Calculated properties

Q: What does GGA-PBEsol give for Re3PtS4Te4 [R3m]?
A: The volume is 22.7 Å³ per atom.

Task: estimate the GGA-PBEsol result for Ti<sub>2</sub>V<sub>2</sub>C<sub>3</sub> [R3m].
Answer: volume 10.4 Å³ per atom